{"compound": "AlGa3N2P2", "space_group": "P3m1", "method": "PET-OMAD-S (machine-learned potential)", "remark": "doubtful: the cell and its end members may not have kept one structure", "energy of mixing ΔE_mix (reference states: Al2NP and Ga2NP, both in space group P3m1) [meV atom⁻¹]": 28.47}